Computed values

## Ag2 Al1 In1 S2 Se1 Te1 (P1)
DFT-PBEsol results
directionally averaged hole effective mass (harmonic mean): 0.287 m_0